Formula; Space group; Functional; Result
CeGdAs; I4/mmm, No. 139; DFT (r2SCAN); "average partial charge on cerium by Bader partitioning 0.45 e; average partial charge on gadolinium by Bader partitioning 1.37 e; average partial charge on arsenic by Bader partitioning -1.82 e"
LiY(BH4)4; P-42m; r²SCAN+rVV10; "linear pressure coefficient of E_g -131 meV/GPa; theoretical band gap volume deformation potential 1.45 eV; theoretical volume deformation potential of the minimum direct band gap 1.47 eV; bulk modulus 11.1 GPa"
Ba3PbFe2O9; P-3m1, No. 164; r²SCAN+U; "Ba 5p PDOS per atom integrated over occupied states 5.9; occupied Ba 5p band centre relative to E_F -10.29 eV; Pb 6s PDOS per atom integrated over occupied states 0.8; occupied Pb 6s band centre relative to E_F -7.70 eV; Pb 6p PDOS per atom integrated over occupied states 0.9; occupied Pb 6p band centre relative to E_F -4.03 eV"
Mg7Al22O40; Cm, No. 8; hybrid DFT (HSE06); "theoretical direct gap E_g^dir 5.60 eV; theoretical band gap including spin-orbit coupling 5.60 eV"